Simulation summary

1. HfO₈Ti₂Zr (#47), +2% isotropic strain within the (001) plane: PET-OMat-S (machine-learned potential) strain energy 15.07 meV atom⁻¹, average in-plane stress (σ_xx + σ_yy)/2 (tensile > 0) 9.764 GPa
2. Al₃As₅In₂ (#119), +2.25% shear, axes [100] and [001]: PET-OMat-S+D3(BJ) (machine-learned potential) strain energy 1.716 meV atom⁻¹, σ_shear 0.974 GPa
3. AsHg₃ISe₄, atomically thin sheet, biaxially strained in plane by +2%: DFT-PBEsol strain energy 3.833 meV atom⁻¹, mean in-plane 2D stress (positive = tensile) 0.549 N/m
4. HfO₈Ti₃ (#10), -1.2% isotropic strain within the (001) plane: PET-MAD-S 1.6 (machine-learned potential) strain energy 3.160 meV atom⁻¹, average in-plane stress (σ_xx + σ_yy)/2 (tensile > 0) -3.792 GPa
5. AlB₅N₆ (#8), -3.6% isotropic strain within the (100) plane: DFT (LDA) strain energy 46.89 meV atom⁻¹, average in-plane stress (σ_xx + σ_yy)/2 (tensile > 0) -33.68 GPa
6. HfO₆Pb₂Zr (#25), +1.6% [001] uniaxial strain, lateral dimensions fixed: DFT-PBE strain energy 1.383 meV atom⁻¹, stress along the uniaxial loading direction (positive for tension) 2.123 GPa
7. C₄HfMoTi₂ (#10), under uniaxial strain of +2.4% in the [001] direction: PET-OMat-S (machine-learned potential) strain energy 8.268 meV atom⁻¹, stress along the uniaxial loading direction (positive for tension) 10.15 GPa
8. NaLiCu2O4 (P-1), +1.5% biaxial strain in the (010) plane: MACE-MPA-0 (machine-learned potential) strain energy 1.748 meV atom⁻¹, average in-plane stress (σ_xx + σ_yy)/2 (tensile > 0) 1.621 GPa
9. InN₂Sc (#166), -1% isotropic strain within the (0001) plane: DFT-PBE strain energy 3.470 meV atom⁻¹, average in-plane stress (σ_xx + σ_yy)/2 (tensile > 0) -4.299 GPa
10. CN₃Nb₃Ti (#123), +2% isotropic strain within the (001) plane: DFT-PBEsol (remark: doubtful) strain energy 15.29 meV atom⁻¹
11. MgO₂Zn (#12), under uniaxial strain of +1% in the [010] direction: r2SCAN+D3(BJ)-ATM strain energy 0.823 meV atom⁻¹, stress along the uniaxial loading direction (positive for tension) 2.720 GPa
12. Ge₅N₈Sn (#6), -0.5% isotropic strain within the (100) plane: PET-OMat-S (machine-learned potential) strain energy 0.572 meV atom⁻¹, average in-plane stress (σ_xx + σ_yy)/2 (tensile > 0) -1.390 GPa
13. carbon, atomically thin sheet, +1% in-plane uniaxial strain perpendicular to the shortest lattice vector: LCBOP (force field) strain energy 2.519 meV atom⁻¹, uniaxial stress as force per unit width (positive for tension) 3.057 N/m
14. AlGaInN₃ (#36), +0.5% isotropic strain within the (010) plane: CHGNet 0.3.0 (machine-learned potential) strain energy 0.402 meV atom⁻¹, average in-plane stress (σ_xx + σ_yy)/2 (tensile > 0) 0.971 GPa
15. Bi₂SeTe (#156), under uniaxial strain of -3% in the [1-100] direction: PBE+D3(BJ) strain energy 4.531 meV atom⁻¹, stress along the uniaxial loading direction (positive for tension) -1.531 GPa
16. As₂In₃P (#119), (001) biaxial strain, ε_∥ = +3%, ε_⊥ = 0: GFN1-xTB (tight binding) strain energy 17.45 meV atom⁻¹, average in-plane stress (σ_xx + σ_yy)/2 (tensile > 0) 3.161 GPa